Calculated properties

GGA-PBEsol predicts that the (11-20) surface of CuPt-ordered Ga2AsSb (space group R3m) (4.2 Å film) has a surface energy of 0.5 J/m2. PET-OMAD-S (machine-learned potential) predicts that the (100) surface of PdNiGe (space group P4/nmm) (9.1 Å film) has a surface energy of 1.7 J/m2. r2SCAN+rVV10 predicts that Te5Se(100) (space group C2) (17.6 Å film) has a surface energy of 0.6 J/m2. GGA-PBEsol predicts that the (100) surface of ZrSiS (space group P4/nmm) (8.9 Å film) (remark: doubtful: it includes the strain energy of another functional's geometry) has a surface energy of 1.8 J/m2. MACE-MPA-0 (machine-learned potential) gives the (0001) surface of GaInO3 (space group R-3) (14.1 Å film) a surface energy of 1.2 J/m2. PET-OMat-S (machine-learned potential) gives the (11-20) surface of Mg2AsI (space group R3m) (11.2 Å film) a surface energy of 0.3 J/m2. GGA-PBEsol gives CoFe(010) (space group Cmmm) (15.9 Å film) a surface energy of 2.6 J/m2. GGA-PBEsol gives Fe2Co(100) (space group Fmmm) (4.2 Å film) a surface energy of 3.0 J/m2.